First-principles data

SOGGA gives Hf2Ta3VC6 (C2/m) an electronic density of states near the Fermi level (within about 0.4 eV) of 0.327 states/eV per atom.
GGA-PBEsol gives Ba8ZnHg3O12 (P1) an E_f of -2.0 eV per atom.